Calculated properties

- reaction SrF2(g) → SrF(g) + F(g): B2GP-PLYP-D3(BJ)//ωB97X-D3(BJ) (remark: not checked against measurements) 0 K bond dissociation energy 5.83 eV
- reaction GeHBr(g) → GeH(g) + Br(g): CCSD(T)//ωB97X-D3(BJ) (remark: not checked against measurements) 0 K bond dissociation energy 3.39 eV